DFT results

Crystal; System; Method; Remark; Y 3d5/2 BE (vs. E_vac of the adsorbate-free surface, one-point calibration to experiment) [eV]
hydroxylated (111) surface of bixbyite-type Y2O3 with a bridging OH coverage of 3.1 nm⁻²; "surface Y atom (bonded to 5 O, and to O of the adsorbate; 1.5 Å below the adsorbate-free surface's top heavy atom) beside reacted acetylacetone (enol) (split into C5H7O2 (on Y) and H (on O)), θ = 0.52 nm⁻²"; HSE06 ΔSCF on r²SCAN+rVV10 geometries; "its lab check passed, but had no case like this; its calibration, in a metal, may not carry over; other products may be lower; less sure for a transition metal in a compound"; 160.44